Computed values

A (110) film of BiRb3 (about 10 Å thick) was studied in DFT-PBEsol, where its calculated band gap equals 0.00 eV.
In the lab, bulk Mg2Si (antifluorite, Fm-3m) shows a band gap of 0.77 eV (0 K). The (111) surface plane of beta-Mg2Si (3.7 Å film) was studied in r2SCAN+rVV10, where its calculated band gap equals 1.13 eV.
Within vdW-DF2, the (001) surface plane of BiLuO4 in P2/c (5.4 Å film) is found to have a calculated band gap of 1.17 eV.
CaZn2AlSi in I-4m2 was studied in TASK, where its calculated band gap equals 0.00 eV.
Within DFT-HSE06, AlMgY in P6_3/mmc is found to have a calculated band gap of 0.00 eV.
The (001) surface of BaSr in I41/amd (9.6 Å film) was studied in DFT-HSE06, where its calculated band gap equals 0.00 eV.
The (001) surface of YFe4Sn6 in I-42m (14.1 Å film) was studied in BEEF-vdW, where its calculated band gap equals 0.00 eV.
Within HISS, KLa2MnO5 in Immm (remark: doubtful) is found to have a calculated band gap of 1.93 eV.
The (101) surface plane of Al4Pd5Ta in P4/mmm (5.8 Å film) was studied in DFT-HSE06, where its calculated band gap equals 0.00 eV.
Within DFT-r2SCAN, ZrNH in P4/nmm is found to have a calculated band gap of 0.46 eV.
The (110) surface plane of HfIn3Sc2 in P4/mmm (6.7 Å film) was studied in DFT-HSE06, where its calculated band gap equals 0.00 eV.
Measurements on bulk C12Ca (simple cubic) find a band gap of 0 eV (a metal, no gap). Within DFT (LDA), a sheet of C12Ca in P6/mmm (2 layers) is found to have a calculated band gap of 0.00 eV.